## Ta<sub>5</sub>Nb<sub>3</sub>Pt<sub>2</sub> (#38)
DFT-r2SCAN results
mean interatomic distance between tantalum and its 14 nearest neighbouring atoms: 3.033 Å